Calculated properties

At the r2SCAN molecular dynamics level, the recoil ejection of SiCl from the surface of Si0.5Ge0.5(100)-(2×1), with one H on each dimer atom, then modified (H replaced by Cl: 3.3 per nm²) (kick along the outward normal to the group SiCl as a whole, which has 2 Si-Si and 1 Si-Ge bonds to the surface and whose Si lies 2.00 Å below the highest atom, 1.22 nm² cell at 0 K, one trajectory after a recoil of 9.558 eV) shows a vertical displacement of SiCl at 108.08 fs of 3.51 Å and a vertical displacement of SiCl at 134.48 fs of 4.02 Å.